| compound | symmetry | method | remark | result | expt. |
|---|---|---|---|---|---|
| Ca6NbO8 | Fm-3m | PBEsol+U | - | electronic permittivity 3.86; ionic permittivity 9.26; refractive index 1.97; birefringence 0.000; reflectance below the gap 0.106; electronic polarisability 24.6 Å³ per formula unit | - |
| MgNiCoF6 | P-31c | r²SCAN+U and HSE06 | - | electronic permittivity 2.29; ionic permittivity 3.10; refractive index 1.51; birefringence 0.024; reflectance below the gap 0.042; electronic polarisability 7.10 Å³ per formula unit | - |
| half-Heusler ZrCoBi | - | r2SCAN meta-GGA | - | electronic permittivity 18.6; ionic permittivity 9.57; refractive index 4.32; birefringence 0.000; reflectance below the gap 0.389; electronic polarisability 12.1 Å³ per formula unit | - |
| Bi(AsF6)F2 | P21/m | HSE06 hybrid DFT | - | electronic permittivity 2.38; refractive index 1.54; birefringence 0.068; reflectance below the gap 0.046; electronic polarisability 10.2 Å³ per formula unit | - |
| CaZnSnF6 | P312 | r2SCAN meta-GGA | has imaginary modes | electronic permittivity 2.68; refractive index 1.64; birefringence 0.005; reflectance below the gap 0.058; electronic polarisability 11.8 Å³ per formula unit; highest polar longitudinal frequency 458 cm-1 | - |
| RbCa2Ta3O10 | P4/mmm | r2SCAN meta-GGA | has imaginary modes | electronic permittivity 3.84; refractive index 1.96; birefringence 0.098; reflectance below the gap 0.105; electronic polarisability 26.7 Å³ per formula unit; highest polar longitudinal frequency 930 cm-1 | - |
| La3O3S | R-3 | r2SCAN meta-GGA | - | electronic permittivity 7.59; ionic permittivity 11.3; refractive index 2.76; birefringence 0.190; reflectance below the gap 0.218; electronic polarisability 24.2 Å³ per formula unit | - |
| MgInGaTe4 | I-4 | r²SCAN and r²SCAN+rVV10 | - | electronic permittivity 7.77; ionic permittivity 2.64; refractive index 2.79; birefringence 0.031; reflectance below the gap 0.223; electronic polarisability 38.6 Å³ per formula unit | - |
| tetragonal rubidium hexabromotellurate | I4/m | r²SCAN and r²SCAN+rVV10 | - | electronic permittivity 3.96; ionic permittivity 3.87; refractive index 1.99; birefringence 0.012; reflectance below the gap 0.110; electronic polarisability 36.4 Å³ per formula unit | - |
| LiAlB2O5 | C2/c | r2SCAN meta-GGA | - | electronic permittivity 2.34; ionic permittivity 2.32; refractive index 1.53; birefringence 0.070; reflectance below the gap 0.044; electronic polarisability 7.44 Å³ per formula unit | - |
| Sr3PtGa10O20 | C2/m | r2SCAN meta-GGA | - | electronic permittivity 3.54; ionic permittivity 10.4; refractive index 1.88; birefringence 0.081; reflectance below the gap 0.094; electronic polarisability 48.3 Å³ per formula unit | - |
| magnetoplumbite-type strontium hexaaluminate | - | HSE06 hybrid DFT | - | electronic permittivity 3.05; refractive index 1.75; birefringence 0.003; reflectance below the gap 0.074; electronic polarisability 28.6 Å³ per formula unit | refractive index = 1.702 (at 589 nm, middle principal value) |
| Sr3PN | Pm-3m | HSE06 hybrid DFT | - | electronic permittivity 6.99; refractive index 2.64; birefringence 0.000; reflectance below the gap 0.204; electronic polarisability 20.2 Å³ per formula unit | - |
| PdHfF6 | Fm-3m | HSE06 hybrid DFT | - | electronic permittivity 2.16; refractive index 1.47; birefringence 0.000; reflectance below the gap 0.036; electronic polarisability 9.62 Å³ per formula unit | - |
| ZnGa2TeO6 | C2/c | HSE06 hybrid DFT | - | electronic permittivity 4.08; refractive index 2.02; birefringence 0.115; reflectance below the gap 0.114; electronic polarisability 14.6 Å³ per formula unit | - |
| C12H10CdN2O4 | I4122 | HSE06 hybrid DFT | - | electronic permittivity 2.78; refractive index 1.67; birefringence 0.239; reflectance below the gap 0.063; electronic polarisability 26.4 Å³ per formula unit | - |
| BaCu2(PO4)2 | P-1 | r²SCAN and HSE06 | - | electronic permittivity 2.84; ionic permittivity 5.02; refractive index 1.69; birefringence 0.065; reflectance below the gap 0.065; electronic polarisability 16.5 Å³ per formula unit | - |
| AuInS | P21/c | HSE06 hybrid DFT | - | electronic permittivity 11.5; refractive index 3.40; birefringence 1.100; reflectance below the gap 0.297; electronic polarisability 12.9 Å³ per formula unit | - |
| huntite-type yttrium gallium borate | - | HSE06 hybrid DFT | - | electronic permittivity 3.22; refractive index 1.79; birefringence 0.080; reflectance below the gap 0.081; electronic polarisability 19.4 Å³ per formula unit | - |
| Ag2(NO3)Cl | Pnma | HSE06 hybrid DFT | - | electronic permittivity 3.43; refractive index 1.85; birefringence 0.127; reflectance below the gap 0.089; electronic polarisability 11.2 Å³ per formula unit | - |
| Na3GdBr6 | P21/c | HSE06 hybrid DFT | - | electronic permittivity 3.06; refractive index 1.75; birefringence 0.012; reflectance below the gap 0.074; electronic polarisability 28.1 Å³ per formula unit | - |
| Ca6Si2O | Fm-3m | r2SCAN meta-GGA | has imaginary modes | electronic permittivity 15.4; refractive index 3.93; birefringence 0.000; reflectance below the gap 0.353; electronic polarisability 42.9 Å³ per formula unit; highest polar longitudinal frequency 386 cm-1 | - |
| 6H-Ba3SmRu2O9 | - | r²SCAN and PBEsol+U | has imaginary modes | electronic permittivity 7.23; ionic permittivity 19.9; refractive index 2.69; birefringence 0.745; reflectance below the gap 0.210; electronic polarisability 36.2 Å³ per formula unit | - |
| Cs2S3 | Cmc21 | HSE06 hybrid DFT | - | electronic permittivity 3.52; refractive index 1.88; birefringence 0.185; reflectance below the gap 0.093; electronic polarisability 18.2 Å³ per formula unit | - |
| CaCu2S2 | P-3m1 | r2SCAN meta-GGA | - | electronic permittivity 7.41; ionic permittivity 5.12; refractive index 2.72; birefringence 0.044; reflectance below the gap 0.214; electronic polarisability 13.9 Å³ per formula unit | - |
| anti-Ruddlesden–Popper Ca4As2O | I4/mmm | HSE06 hybrid DFT | - | electronic permittivity 6.69; refractive index 2.59; birefringence 0.082; reflectance below the gap 0.196; electronic polarisability 24.7 Å³ per formula unit | - |
| K3LiSi4 | Pnma | HSE06 hybrid DFT | - | electronic permittivity 5.68; refractive index 2.38; birefringence 0.201; reflectance below the gap 0.167; electronic polarisability 33.1 Å³ per formula unit | - |
| Sr5(BO3)3Br | C2221 | HSE06 hybrid DFT | - | electronic permittivity 2.92; refractive index 1.71; birefringence 0.018; reflectance below the gap 0.068; electronic polarisability 25.1 Å³ per formula unit | - |
| RbFe2Se3 | Cmcm | r²SCAN+rVV10 and HSE06 | - | electronic permittivity 6.24; ionic permittivity 2.82; refractive index 2.50; birefringence 0.582; reflectance below the gap 0.183; electronic polarisability 23.6 Å³ per formula unit | - |
| gadolinium orthogallate | Pnma | HSE06 hybrid DFT | - | electronic permittivity 4.17; refractive index 2.04; birefringence 0.028; reflectance below the gap 0.117; electronic polarisability 6.88 Å³ per formula unit | - |
| MnFe3Te4 | Cm | r²SCAN+U and HSE06 | - | electronic permittivity 7.31; ionic permittivity 1.84; refractive index 2.70; birefringence 0.165; reflectance below the gap 0.212; electronic polarisability 38.5 Å³ per formula unit | - |
| Mg3ZnO4 | P-43m | r2SCAN meta-GGA | - | electronic permittivity 3.12; ionic permittivity 3.14; refractive index 1.77; birefringence 0.000; reflectance below the gap 0.077; electronic polarisability 9.36 Å³ per formula unit | - |